Simulation summary

Crystal & Symmetry & Method & Remark & Magnetization M [Bohr magnetons per atom] \\
\hline
Hf4FeC3P2 & P21/m & DFT-r2SCAN & - & 0.00 \\
MoGeBi & C2/m & r2SCAN+rVV10 & - & 0.00 \\
Cr$_{2}$WV & Cmmm & DFT-r2SCAN & - & 0.00 \\
germanium(IV) sulfide & P-3m1 & DFT-r2SCAN & - & 0.00 \\
Sc$_{3}$O$_{4}$ & C2/c & DFT-r2SCAN & - & 0.00 \\
GaSc$_{2}$B$_{2}$ & P-3m1 & DFT-r2SCAN & the magnetic order is undecided & 0.00 \\
GaAg$_{2}$BO$_{4}$ & Pc & DFT-r2SCAN & - & 0.00 \\
ZrSbAs & C2/m & r2SCAN+rVV10 & - & 0.00 \\
Cs4Zn3CrO8 & P-4 & DFT-r2SCAN & - & 0.00 \\
infinite-layer CuCaO$_{2}$ & - & r2SCAN+U & - & 0.00 \\
Be$_{2}$La$_{2}$GeSi & P-6m2 & DFT-r2SCAN & - & 0.24 \\
Mn$_{2}$MgSbN & P4/mmm & DFT-r2SCAN & - & 0.00 \\
CrWF7 & P-1 & r2SCAN+U+rVV10 & the magnetic order is undecided & 0.31 \\
LaAu3Zn5 & Pnma & DFT-r2SCAN & - & 0.00 \\
Ni$_{4}$HfAs$_{4}$ & P2$_{1}$/m & r2SCAN+rVV10 & - & 0.00 \\
VTiZrO$_{6}$ & Pca2$_{1}$ & r2SCAN+U & the magnetic order is undecided & 0.11 \\
Y$_{2}$Si$_{5}$ & I4$_{1}$/amd & DFT-r2SCAN & - & 0.00 \\
Zn$_{3}$RhSb$_{3}$ & C2/m & r2SCAN+rVV10 & - & 0.00 \\
OsTm$_{5}$Te$_{4}$ & C2/m & r2SCAN+rVV10 & 4f moments left out & 0.00 \\
Rb3AsTeSeS2 & P21/c & DFT-HSE06 & - & 0.00 \\
VAs2O6 & P21 & r2SCAN+U & - & 0.00 \\
MgInZrN3 & C2/m & DFT-r2SCAN & - & 0.00 \\
Pd$_{7}$B$_{3}$ & P6$_{3}$mc & DFT-r2SCAN & - & 0.00 \\
Bi$_{12}$Mn$_{6}$Mg$_{6}$BaCs$_{5}$ & Pmmm & DFT-r2SCAN & - & 0.83 \\
Al$_{2}$B & P-3m1 & DFT-r2SCAN & - & 0.00 \\
Fe$_{3}$CrAs$_{3}$ & Pnma & r2SCAN+rVV10 & - & 0.00 \\
Fe$_{3}$N$_{3}$H$_{2}$ & Cmcm & DFT-r2SCAN & - & 0.00 \\
CaMnO$_{5}$As & C2/c & DFT-r2SCAN & - & 0.00 \\
tellurium dioxide & Fm-3m & r2SCAN+D4 & - & 0.00 \\
FeMnSi$_{5}$ & Pm & DFT-r2SCAN & - & 0.00 \\
Fe$_{6}$TaP$_{4}$ & P-6m2 & DFT-r2SCAN & - & 0.00 \\
HfZnO$_{3}$ & P6$_{3}$mc & DFT-r2SCAN & - & 0.00 \\